formula & space group & method & remark & formation energy [eV per atom] & lab value \\
\hline
ZnCsSbBr₄Cl₂ & C2 & LDA & doubtful: it includes the strain energy of another functional's geometry & -1.26 & - \\
MgSiO3 & Pmma & PBEsol+D3(BJ) & doubtful: it includes the strain energy of another functional's geometry & -2.78 & MgSiO3 (enstatite, Pbca): formation enthalpy = -1545.6 kJ/mol (298 K, assessed for consistency with phase equilibria) \\